Simulation summary

LAK on r²SCAN geometries predicts that an O atom (bonded to 1 In and 2 Ga; 2.61 Å from the defect) at an O vacancy (charge +2; the missing O was bonded to 3 Ga; nearest metals Ga at 2.2 Å, Ga at 2.3 Å, Ga at 2.3 Å, Ga at 3.4 Å and In at 3.4 Å) in amorphous In-Ga oxide (In:Ga = 1:5) (remark: such values missed their lab check; a learned potential made the glass) has an oxygen-17 quadrupolar coupling C_Q of 4.41 MHz.
LAK on r²SCAN geometries gives an O atom (bonded to 1 In and 2 Ga at 1.88 to 2.05 Å) in amorphous phase of In-Ga-Zn-O with 1:4:1 cation stoichiometry (defect-free, quenched sample 3) (remark: such values missed their lab check; a learned potential made the glass) an oxygen-17 quadrupolar coupling C_Q of 4.72 MHz.
HSE06 on r²SCAN geometries gives an O atom (bonded to 3 Ga; 2.48 Å from the defect) at an O vacancy (charge 0; the missing O was bonded to 3 Ga; nearest metals Ga at 1.4 Å, Ga at 2.2 Å, Ga at 2.8 Å, Zn at 3.3 Å and Ga at 3.3 Å) in amorphous gallium-zinc oxide (2:1 Ga:Zn) (remark: such values missed their lab check; a learned potential made the glass) an oxygen-17 quadrupolar coupling C_Q of 6.53 MHz.
LAK on r²SCAN geometries predicts that an O atom (bonded to 3 In and 1 Zn; 3.88 Å from the defect) at an O vacancy (charge +2; the missing O was bonded to 2 In and 2 Zn; nearest metals Zn at 2.1 Å, In at 2.3 Å, In at 2.3 Å, Zn at 2.4 Å and Zn at 3.5 Å) in amorphous phase of In-Ga-Zn-O with 2:1:3 cation stoichiometry (remark: such values missed their lab check; a learned potential made the glass) has an oxygen-17 quadrupolar coupling C_Q of -1.75 MHz.
LAK on r²SCAN geometries predicts that an O atom (bonded to 1 Ga and 3 Zn; 3.29 Å from the defect) at interstitial H (charge -1; as a hydroxyl; nearest metals Zn at 2.4 Å, Ga at 2.4 Å, Ga at 2.6 Å, Ga at 2.8 Å and Zn at 3.1 Å) in amorphous In-Ga-Zn oxide (In:Ga:Zn = 1:3:6) (remark: such values missed their lab check; a learned potential made the glass; metals trap two of the electrons, and in HSE06 such forms are almost never as stable as charge +1) has an oxygen-17 quadrupolar coupling C_Q of 2.37 MHz.
HSE06 on r²SCAN geometries gives an O atom (bonded to 2 Ga and 1 Zn; 3.99 Å from the defect) at interstitial H (charge +1; as a hydroxyl; nearest metals Ga at 2.4 Å, Zn at 2.6 Å, Ga at 2.6 Å, Zn at 3.1 Å and Ga at 3.1 Å) in amorphous gallium-zinc oxide (5:1 Ga:Zn) (remark: such values missed their lab check; a learned potential made the glass; includes a lasting rearrangement of the glass) an oxygen-17 quadrupolar coupling C_Q of 6.75 MHz.
HSE06 on r²SCAN geometries gives an O atom (bonded to 3 Ga; 3.32 Å from the defect) at interstitial H (charge -1; as H on metal; nearest metals Ga at 1.5 Å, Ga at 2.5 Å, Ga at 2.8 Å, Ga at 3.2 Å and Ga at 3.4 Å) in amorphous Ga2O3 (remark: such values missed their lab check; a learned potential made the glass; usually not the lowest form at this charge) an oxygen-17 quadrupolar coupling C_Q of 6.12 MHz.
r²SCAN with semicore states predicts that an O atom (bonded to 2 In and 2 Zn at 2.00 to 2.23 Å) in amorphous In-Zn oxide (In:Zn = 2:1) (defect-free, quenched sample 7) (remark: such values missed their lab check; a learned potential made the glass) has an oxygen-17 quadrupolar coupling C_Q of -2.61 MHz.
LAK on r²SCAN geometries predicts that an O atom (bonded to 2 Ga and 1 Zn at 1.84 to 1.97 Å) in amorphous gallium-zinc oxide (1:1 Ga:Zn) (defect-free, quenched sample 7) (remark: such values missed their lab check; a learned potential made the glass) has an oxygen-17 quadrupolar coupling C_Q of 4.25 MHz.
HSE06 on r²SCAN geometries gives an O atom (bonded to 2 In, 1 Ga and 1 Zn; to 2 In and 2 Zn without the defect; 3.14 Å from the defect) at an O vacancy holding two H (charge +2; as one H on metal and a hydroxyl; the missing O was bonded to 2 In and 1 Ga; nearest metals Ga at 1.8 Å, In at 2.3 Å, In at 2.4 Å, Zn at 3.4 Å and Zn at 3.7 Å) in amorphous phase of In-Ga-Zn-O with 5:1:6 cation stoichiometry (remark: such values missed their lab check; a learned potential made the glass) an oxygen-17 quadrupolar coupling C_Q of -3.16 MHz.
HSE06 on r²SCAN geometries gives an O atom (bonded to 2 In and 2 Zn; 2.88 Å from the defect) at interstitial H (charge -1; as H on metal; nearest metals Zn at 1.7 Å, In at 1.9 Å, Zn at 2.9 Å, Zn at 3.3 Å and Zn at 3.4 Å) in amorphous In-Zn oxide (In:Zn = 1:1) (remark: such values missed their lab check; a learned potential made the glass; usually not the lowest form at this charge; includes a lasting rearrangement of the glass) an oxygen-17 quadrupolar coupling C_Q of -2.32 MHz.
LAK on r²SCAN geometries predicts that an O atom (bonded to 4 In; 3.61 Å from the defect) at an O vacancy holding two H (charge +2; as one H on metal and a hydroxyl; the missing O was bonded to 2 In and 1 Zn; nearest metals Zn at 1.9 Å, In at 2.3 Å, In at 2.5 Å, Zn at 2.7 Å and In at 3.4 Å) in amorphous indium-zinc oxide (5:1 In:Zn) (remark: such values missed their lab check; a learned potential made the glass) has an oxygen-17 quadrupolar coupling C_Q of -2.79 MHz.
LAK on r²SCAN geometries predicts that an O atom (of a hydroxyl; neighbours Zn at 1.93 Å (which has 4 O), In at 2.22 Å (7 O); H at 0.965 Å; 0.97 Å from the defect) at interstitial H (charge -1; as a hydroxyl; nearest metals Zn at 2.5 Å, In at 2.6 Å, Zn at 2.9 Å, In at 2.9 Å and Zn at 3.4 Å) in amorphous phase of In-Ga-Zn-O with 1:1:4 cation stoichiometry (remark: such values missed their lab check; a learned potential made the glass; metals trap two of the electrons, and in HSE06 such forms are almost never as stable as charge +1; includes a lasting rearrangement of the glass; the sign means little, as η is near 1) has an oxygen-17 quadrupolar coupling C_Q of -7.60 MHz and an EFG tensor asymmetry of 0.85.
LAK on r²SCAN geometries predicts that an O atom (bonded to 2 In and 1 Ga; 3.70 Å from the defect) at interstitial H (charge -1; as a hydroxyl; nearest metals Ga at 2.5 Å, In at 2.6 Å, Zn at 2.6 Å, Zn at 3.0 Å and In at 3.1 Å) in amorphous phase of In-Ga-Zn-O with 3:2:1 cation stoichiometry (remark: such values missed their lab check; a learned potential made the glass; it may ionize in a larger cell; metals trap two of the electrons, and in HSE06 such forms are almost never as stable as charge +1; includes a lasting rearrangement of the glass) has an oxygen-17 quadrupolar coupling C_Q of 4.45 MHz.
LAK on r²SCAN geometries gives an O atom (bonded to 2 In and 2 Ga; to 1 In and 2 Ga without the defect; 3.45 Å from the defect) at interstitial H (charge +1; as a hydroxyl; nearest metals In at 2.6 Å, In at 2.8 Å, In at 2.8 Å, Ga at 3.3 Å and In at 3.6 Å) in amorphous indium-gallium oxide (2:1 In:Ga) (remark: such values missed their lab check; a learned potential made the glass) an oxygen-17 quadrupolar coupling C_Q of 3.03 MHz.
HSE06 on r²SCAN geometries predicts that an O atom (bonded to 2 In and 1 Zn; 3.08 Å from the defect) at an O vacancy with one H 2.1 Å away (charge -1; as H on metal; the missing O was bonded to 1 Ga and 3 Zn; the metals nearest to the vacant site are Ga at 1.7 Å, Zn at 1.8 Å, Zn at 2.0 Å, Zn at 2.6 Å and Zn at 2.7 Å) in amorphous InGaZnO₄ cooled from the melt at 270 K/ps (remark: such values missed their lab check; a learned potential made the glass; it may ionize in a larger cell; metals trap two of the electrons, and in HSE06 such forms are almost never as stable as charge +1; includes a lasting rearrangement of the glass) has an oxygen-17 quadrupolar coupling C_Q of 4.96 MHz.
r2SCAN gives an O atom (bonded to 1 In and 2 Zn; 3.08 Å from the defect) at an O vacancy holding one H (charge -1; as H on metal; the missing O was bonded to 1 In, 1 Ga and 2 Zn; nearest metals Zn at 1.6 Å, Ga at 1.7 Å, Zn at 2.0 Å, In at 2.6 Å and Zn at 3.2 Å) in amorphous phase of In-Ga-Zn-O with 4:2:3 cation stoichiometry (remark: such values missed their lab check; a learned potential made the glass; it may ionize in a larger cell; metals trap two of the electrons, and in HSE06 such forms are almost never as stable as charge +1) an oxygen-17 quadrupolar coupling C_Q of 4.90 MHz and an EFG tensor asymmetry of 0.75.
LAK on r²SCAN geometries gives an O atom (bonded to 3 In and 1 Zn; 3.96 Å from the defect) at interstitial H (charge -1; as H on metal; nearest metals Zn at 1.7 Å, In at 1.9 Å, In at 2.2 Å, In at 2.8 Å and In at 3.2 Å) in amorphous phase of In-Ga-Zn-O with 3:1:2 cation stoichiometry (remark: such values missed their lab check; a learned potential made the glass; usually not the lowest form at this charge) an oxygen-17 quadrupolar coupling C_Q of 2.36 MHz.
LAK on r²SCAN geometries predicts that an O atom (bonded to 3 In and 1 Zn; 3.01 Å from the defect) at an O vacancy (charge +2; the missing O was bonded to 2 In and 2 Zn; nearest metals In at 2.1 Å, Zn at 2.2 Å, In at 2.6 Å, Zn at 2.8 Å and In at 3.4 Å) in amorphous phase of In-Ga-Zn-O with 5:1:3 cation stoichiometry (remark: such values missed their lab check; a learned potential made the glass) has an oxygen-17 quadrupolar coupling C_Q of 1.31 MHz.
r2SCAN gives an O atom (neighbours Ga at 1.76 Å (which has 3 O), In at 2.06 Å (6 O), Zn at 2.17 Å (5 O); 3.11 Å from the defect) at an O vacancy (charge +2; the missing O was bonded to 2 In and 2 Ga; nearest metals Ga at 2.4 Å, In at 2.5 Å, Ga at 2.6 Å, In at 2.9 Å and In at 3.6 Å) in amorphous phase of In-Ga-Zn-O with 2:3:1 cation stoichiometry (remark: such values missed their lab check; a learned potential made the glass) an oxygen-17 quadrupolar coupling C_Q of 6.25 MHz and an EFG tensor asymmetry of 0.62.
LAK on r²SCAN geometries predicts that an O atom (bonded to 2 In and 1 Ga at 1.87 to 2.15 Å) in amorphous In-Ga oxide (In:Ga = 1:2) (defect-free, quenched sample 6) (remark: such values missed their lab check; a learned potential made the glass) has an oxygen-17 quadrupolar coupling C_Q of 3.74 MHz.
LAK on r²SCAN geometries gives an O atom (bonded to 2 In and 1 Ga at 1.85 to 2.18 Å) in amorphous phase of In-Ga-Zn-O with 1:2:1 cation stoichiometry (defect-free, quenched sample 5) (remark: such values missed their lab check; a learned potential made the glass) an oxygen-17 quadrupolar coupling C_Q of 2.60 MHz.
HSE06 on r²SCAN geometries gives an O atom (bonded to 2 In and 1 Ga; 3.68 Å from the defect) at an O vacancy holding one H (charge -1; as H on metal; the missing O was bonded to 2 In, 1 Ga and 1 Zn; nearest metals Zn at 2.0 Å, In at 2.2 Å, In at 2.3 Å, Ga at 2.5 Å and Ga at 3.3 Å) in amorphous phase of In-Ga-Zn-O with 4:1:1 cation stoichiometry (remark: such values missed their lab check; a learned potential made the glass; it may ionize in a larger cell; metals trap two of the electrons, and in HSE06 such forms are almost never as stable as charge +1) an oxygen-17 quadrupolar coupling C_Q of 4.72 MHz.
LAK on r²SCAN geometries predicts that an O atom (bonded to 1 Ga and 3 Zn; 2.82 Å from the defect) at an O vacancy holding one H (charge +1; as H on metal; the missing O was bonded to 2 Ga and 1 Zn; nearest metals Ga at 1.7 Å, Zn at 2.0 Å, Ga at 2.9 Å, Zn at 3.1 Å and Ga at 3.4 Å) in amorphous gallium-zinc oxide (1:5 Ga:Zn) (remark: such values missed their lab check; a learned potential made the glass) has an oxygen-17 quadrupolar coupling C_Q of -3.19 MHz.
r2SCAN gives an O atom (neighbours Zn at 1.94 Å (which has 3 O), Zn at 2.01 Å (4 O), Zn at 2.02 Å (4 O), Zn at 2.15 Å (4 O); 1.52 Å from the defect) at an O vacancy (charge +2; the missing O was bonded to 4 Zn; nearest metals Zn at 1.8 Å, Zn at 1.9 Å, Zn at 2.0 Å, Zn at 2.1 Å and Zn at 3.0 Å) in amorphous indium-zinc oxide (1:3 In:Zn) (remark: such values missed their lab check; a learned potential made the glass) an oxygen-17 quadrupolar coupling C_Q of 2.14 MHz and an EFG tensor asymmetry of 0.35.
LAK on r²SCAN geometries predicts that an O atom (bonded to 1 Ga and 2 Zn; 2.88 Å from the defect) at interstitial H (charge -1; as a hydroxyl; nearest metals Ga at 2.4 Å, Ga at 2.6 Å, Zn at 2.6 Å, Zn at 2.8 Å and Zn at 3.0 Å) in amorphous gallium-zinc oxide (1:2 Ga:Zn) (remark: such values missed their lab check; a learned potential made the glass; metals trap two of the electrons, and in HSE06 such forms are almost never as stable as charge +1) has an oxygen-17 quadrupolar coupling C_Q of 4.64 MHz.
LAK on r²SCAN geometries gives an O atom (bonded to 2 In and 2 Zn at 2.00 to 2.23 Å) in amorphous indium-zinc oxide (1:5 In:Zn) (defect-free, quenched sample 5) (remark: such values missed their lab check; a learned potential made the glass) an oxygen-17 quadrupolar coupling C_Q of -2.50 MHz.
LAK on r²SCAN geometries predicts that an O atom (bonded to 3 In and 1 Ga; 3.06 Å from the defect) at an O vacancy (charge 0; the missing O was bonded to 3 In; nearest metals In at 1.7 Å, In at 1.9 Å, In at 2.0 Å, In at 3.6 Å and Zn at 3.7 Å) in amorphous phase of In-Ga-Zn-O with 3:1:1 cation stoichiometry (remark: such values missed their lab check; a learned potential made the glass) has an oxygen-17 quadrupolar coupling C_Q of -1.96 MHz.